zinc-blende AlAs (F-43m), Fe on Al's site, neutral, 5 unpaired electrons | GGA-PBEsol | distance from Fe to As (the 4 nearest As) 2.40 Å | stretching force constant between Fe and As (the 4 nearest As) 5.5 eV/Å²